Calculated properties

Crystal	Case	Functional	Remark	Result
non-crystalline HfO2 with 6.7 surface OH groups per square nanometer	reaction Hf(NMe2)4 → HfC8H24N4(H)* (in which the surface's O-H bond parts, with what it took from the surface in brackets; Hf(NMe2)4 = tetrakis(dimethylamido)hafnium) at a full inhibitor layer of butylphosphonic acid (bound by BuPO3H2 + OH* → PC4H10O3* + H2O; 3.3 per nm²), at a gas pressure of 10 Pa, in a 1.19 nm² simulation cell	transition-state theory on optB88-vdW//r²SCAN+rVV10	not checked against measurements; a product has no bond to the surface, and might desorb; an unconfirmed saddle; one patch of a glass that a learned potential made; the product can fall back, so it assumes a further step that takes 1 s; with estimated vibrations	log10 of the net rate per site in s⁻¹ at 150 °C, ignoring competing reactions -21.7; log10 of the net rate per site in s⁻¹ at 250 °C, ignoring competing reactions -21.5; log10 of the net rate per site in s⁻¹ at 350 °C, ignoring competing reactions -21.4
bare Ru(0001) slab	reaction RuCpEt(CO)2 → C9H9O2Ru* + H* (by C-H scission; RuCpEt(CO)2 = dicarbonyl(cyclopentadienyl)(ethyl)ruthenium) at a full inhibitor layer of (dimethylamino)trimethylsilane (bound by SiMe3(NMe2) → SiC5H14N* + ½ H2; 1.9 per nm²), at a gas pressure of 10 Pa, in a 1.57 nm² simulation cell	transition-state theory on r²SCAN+rVV10	not checked against measurements; an unconfirmed saddle; assumes that the H is carried off; the inhibitors move aside, over an unknown barrier; with estimated vibrations	log10 of the net rate per site in s⁻¹ at 150 °C, ignoring competing reactions -4.8; log10 of the net rate per site in s⁻¹ at 250 °C, ignoring competing reactions -4.5; log10 of the net rate per site in s⁻¹ at 350 °C, ignoring competing reactions -4.2
bare W(110) slab	reaction [C4H10O3P]H* + Mo(NtBu)2(NMe2)2 → [C4H10O3P]Mo(NtBu)2(NMe2)* + HNMe2 (Mo(NtBu)2(NMe2)2 = bis(tert-butylimido)bis(dimethylamido)molybdenum) at a full inhibitor layer of butylphosphonic acid (bound by BuPO3H2 → PC4H10O3* + ½ H2; 5.4 per nm²), at a gas pressure of 10 Pa, in a 1.48 nm² simulation cell	transition-state theory on optB88-vdW//r²SCAN+rVV10	not checked against measurements; from a constrained structure, not a true saddle; the final products' energy is unknown; with estimated vibrations	log10 of the net rate per site in s⁻¹ at 150 °C, ignoring competing reactions -61.8; log10 of the net rate per site in s⁻¹ at 250 °C, ignoring competing reactions -51.2; log10 of the net rate per site in s⁻¹ at 350 °C, ignoring competing reactions -44.1
bare Cu(111) slab	reaction CH3O3S* + H2 → MeSO3H + H* at a full inhibitor layer of methanesulfonic acid (bound by MeSO3H → CH3SO3* + ½ H2; 5.4 per nm²), at a gas pressure of 10 Pa, in a 1.48 nm² simulation cell	transition-state theory on r²SCAN+rVV10	this method missed its lab check on layers' densities and losses; the loss may only thin the layer	log10 of the net rate per site in s⁻¹ at 150 °C, ignoring competing reactions -5.0; log10 of the net rate per site in s⁻¹ at 250 °C, ignoring competing reactions -3.6; log10 of the net rate per site in s⁻¹ at 350 °C, ignoring competing reactions -2.7; log10 of the net rate per site in s⁻¹ at 450 °C, ignoring competing reactions -2.0
bare Mo(110)	reaction Mo(NtBu)2(NMe2)2 → Mo(NtBu)2(NMe2)* + NMe2* (Mo(NtBu)2(NMe2)2 = bis(tert-butylimido)bis(dimethylamido)molybdenum), 1.54 nm² cell, gas at 10 Pa	transition-state theory on optB88-vdW//r²SCAN+rVV10	r2SCAN+rVV10 missed its lab check on sticking probabilities; with estimated vibrations	log10 of the net rate per site in s⁻¹ at 150 °C, ignoring competing reactions 4.1; log10 of the net rate per site in s⁻¹ at 250 °C, ignoring competing reactions 4.1; log10 of the net rate per site in s⁻¹ at 350 °C, ignoring competing reactions 4.0; log10 of the net rate per site in s⁻¹ at 450 °C, ignoring competing reactions 3.9
methyl-functionalized amorphous SiO2 (model of SiOCH) with 2.8 Si-CH3/nm² and 1.4 OH/nm²	reaction Ru(tmm)(CO)3 → Ru(tmm)(CO)2* + CO (Ru(tmm)(CO)3 = tricarbonyl(trimethylenemethane)ruthenium) at a full inhibitor layer of methanesulfonic acid (bound by MeSO3H + OH* → CH3SO3* + H2O; 0.7 per nm²), at a gas pressure of 10 Pa, in a 1.45 nm² simulation cell	transition-state theory on r²SCAN+rVV10	not checked against measurements; one patch of a glass that a learned potential made; the slab may have a lower form; with estimated vibrations	log10 of the net rate per site in s⁻¹ at 150 °C, ignoring competing reactions -17.3; log10 of the net rate per site in s⁻¹ at 250 °C, ignoring competing reactions -14.2; log10 of the net rate per site in s⁻¹ at 350 °C, ignoring competing reactions -12.0
amorphous Al2O3 with 7.2 OH per nm²	reaction O-[C3H9Si]* + MoOF4 → O-MoOF3* + [C3H9Si]F at a full inhibitor layer of (dimethylamino)trimethylsilane (bound by SiMe3(NMe2) + H* → SiC3H9* + C2H7N; 2.7 per nm²), 1.11 nm² cell, gas at 10 Pa	transition-state theory on r²SCAN+rVV10	not checked against measurements; an unconfirmed saddle; one patch of a glass that a learned potential made; the slab has a lower form; with estimated vibrations	log10 of the net rate per site in s⁻¹ at 250 °C, ignoring competing reactions -3.0; log10 of the net rate per site in s⁻¹ at 400 °C, ignoring competing reactions -2.6; log10 of the net rate per site in s⁻¹ at 550 °C, ignoring competing reactions -2.3
TiN (100), bare	reaction MoO2Cl2 → MoO2Cl* + Cl* at a full inhibitor layer of diethyl sulfide (bound by Et2S → C2H5S* + C2H5*; 2.2 per nm²), less one molecule per cell,, at a gas pressure of 10 Pa, in a 1.78 nm² simulation cell	transition-state theory on optB88-vdW//r²SCAN+rVV10	not checked against measurements; from a constrained structure, not a true saddle; the product can fall back, so it assumes a further step that takes 1 s; with estimated vibrations	log10 of the net rate per site in s⁻¹ at 250 °C, ignoring competing reactions -4.5; log10 of the net rate per site in s⁻¹ at 400 °C, ignoring competing reactions -3.3; log10 of the net rate per site in s⁻¹ at 550 °C, ignoring competing reactions -2.5
amorphous MoO3 surface bearing 4.1 OH groups per square nanometer, a model of the native oxide on Mo metal	reaction O-H* + MoO2Cl2 → O-MoO2Cl* + HCl, at a gas pressure of 10 Pa, in a 1.46 nm² simulation cell	transition-state theory on optB88-vdW//r²SCAN+rVV10	r2SCAN+rVV10 missed its lab check on sticking probabilities; an upper limit; from a constrained structure, not a true saddle; one patch of a glass that a learned potential made; with estimated vibrations	log10 of the net rate per site in s⁻¹ at 150 °C, ignoring competing reactions -1.4; log10 of the net rate per site in s⁻¹ at 250 °C, ignoring competing reactions -1.2; log10 of the net rate per site in s⁻¹ at 350 °C, ignoring competing reactions -1.1; log10 of the net rate per site in s⁻¹ at 450 °C, ignoring competing reactions -1.0
amorphous Si3N4 with 4.3 NH2 and 4.3 NH per nm²	reaction [C2F3O2]* + Hf(NMe2)4 → NMe2* + [C2F3O2]Hf(NMe2)3 (Hf(NMe2)4 = tetrakis(dimethylamido)hafnium) at a full inhibitor layer of CF3COOH (bound by CF3COOH + NH2* → C2O2F3* + NH3; 3.4 per nm²), less one molecule per cell,, 1.16 nm² cell, gas at 10 Pa	transition-state theory on rev-vdW-DF2//r²SCAN+rVV10	not checked against measurements; an unconfirmed saddle; its edge-sharing tetrahedra may be unusually reactive; one patch of a glass that a learned potential made; the slab has a lower form; with estimated vibrations	log10 of the net rate per site in s⁻¹ at 150 °C, ignoring competing reactions -25.3; log10 of the net rate per site in s⁻¹ at 250 °C, ignoring competing reactions -21.6; log10 of the net rate per site in s⁻¹ at 350 °C, ignoring competing reactions -19.1
bare WC(0001), ending in W	reaction MoCl5 → MoCl4* + Cl* at a full inhibitor layer of aniline (bound by aniline → C6H6N* + ½ H2; 3.4 per nm²), at a gas pressure of 10 Pa, in a 0.88 nm² simulation cell	transition-state theory on rev-vdW-DF2//r²SCAN+rVV10	not checked against measurements; each molecule is taken to wait as the bound ion; from a constrained structure, not a true saddle; other bonds change too; the adsorbed precursor is ionized, so this holds only at about one per cell; the top may be a constrained point on the way into the layer; with estimated vibrations	log10 of the net rate per site in s⁻¹ at 250 °C, ignoring competing reactions 2.6; log10 of the net rate per site in s⁻¹ at 400 °C, ignoring competing reactions 3.9; log10 of the net rate per site in s⁻¹ at 550 °C, ignoring competing reactions 3.9
non-crystalline Ta2O5 with 4.7 surface OH groups per square nanometer	reaction MoCl5 → MoCl4* + Cl* at a full inhibitor layer of butylphosphonic acid (bound by BuPO3H2 + OH* → PC4H10O3* + H2O; 4.7 per nm²), at a gas pressure of 10 Pa, in a 1.27 nm² simulation cell	transition-state theory on r²SCAN+rVV10	not checked against measurements; from a constrained structure, not a true saddle; one patch of a glass that a learned potential made; the final products' energy is unknown; the slab has a lower form; with estimated vibrations	log10 of the net rate per site in s⁻¹ at 250 °C, ignoring competing reactions -46.2; log10 of the net rate per site in s⁻¹ at 400 °C, ignoring competing reactions -35.9; log10 of the net rate per site in s⁻¹ at 550 °C, ignoring competing reactions -29.3
silicon (100) surface, 2×1 dimer reconstruction, with one hydrogen atom on each dimer atom	reaction BCl3 → BCl2* + Cl*, at a gas pressure of 10 Pa, in a 1.18 nm² simulation cell	transition-state theory on HSE06-D3(BJ)//r²SCAN+rVV10	r2SCAN+rVV10 missed its lab check on sticking probabilities; with estimated vibrations	log10 of the net rate per site in s⁻¹ at 150 °C, ignoring competing reactions -18.3; log10 of the net rate per site in s⁻¹ at 250 °C, ignoring competing reactions -14.8; log10 of the net rate per site in s⁻¹ at 350 °C, ignoring competing reactions -12.3; log10 of the net rate per site in s⁻¹ at 450 °C, ignoring competing reactions -11.1
amorphous TiO2 with 4.1 OH per nm²	reaction O-[C3H9Si]* + Ru(EtCp)2 → O-Ru(EtCp)* + [C3H9Si]EtCp (Ru(EtCp)2 = bis(ethylcyclopentadienyl)ruthenium) at a full inhibitor layer of (dimethylamino)trimethylsilane (bound by SiMe3(NMe2) + H* → SiC3H9* + C2H7N; 3.4 per nm²), 1.46 nm² cell, gas at 10 Pa	transition-state theory on HSE06-D3(BJ)//r²SCAN+rVV10	not checked against measurements; a higher saddle may lie on the way; one patch of a glass that a learned potential made; with estimated vibrations	log10 of the net rate per site in s⁻¹ at 150 °C, ignoring competing reactions -46.0; log10 of the net rate per site in s⁻¹ at 250 °C, ignoring competing reactions -37.5; log10 of the net rate per site in s⁻¹ at 350 °C, ignoring competing reactions -31.7
amorphous Si2N2O with 1.7 NH2, 3.4 OH and 3.4 NH per nm²	reaction O-H* + HfCl4 → O-HfCl3* + HCl at a full inhibitor layer of (dimethylamino)trimethylsilane (bound by SiMe3(NMe2) + H* → SiC3H9* + C2H7N; 2.5 per nm²), less one molecule per cell,, 1.18 nm² cell, gas at 10 Pa	transition-state theory on HSE06-D3(BJ)//r²SCAN+rVV10	not checked against measurements; its edge-sharing tetrahedra may be unusually reactive; no saddle was found; one patch of a glass that a learned potential made; the products lie above the transition state; the slab has a lower form; with estimated vibrations	log10 of the net rate per site in s⁻¹ at 150 °C, ignoring competing reactions 4.2; log10 of the net rate per site in s⁻¹ at 250 °C, ignoring competing reactions 4.1; log10 of the net rate per site in s⁻¹ at 350 °C, ignoring competing reactions 3.8
amorphous WO3 with 4.1 OH/nm² (model of the native oxide on W)	reaction O-H* + Mo(NtBu)2(NMe2)2 → O-Mo(NtBu)(NHtBu)(NMe2)2* (Mo(NtBu)2(NMe2)2 = bis(tert-butylimido)bis(dimethylamido)molybdenum), at a gas pressure of 10 Pa, in a 1.46 nm² simulation cell	transition-state theory on HSE06-D3(BJ)//r²SCAN+rVV10	r2SCAN+rVV10 missed its lab check on sticking probabilities; no saddle was found; one patch of a glass that a learned potential made; the product can fall back, so it assumes a further step that takes 1 s; with estimated vibrations	log10 of the net rate per site in s⁻¹ at 150 °C, ignoring competing reactions 4.1; log10 of the net rate per site in s⁻¹ at 250 °C, ignoring competing reactions 0.5; log10 of the net rate per site in s⁻¹ at 350 °C, ignoring competing reactions -2.4; log10 of the net rate per site in s⁻¹ at 450 °C, ignoring competing reactions -4.5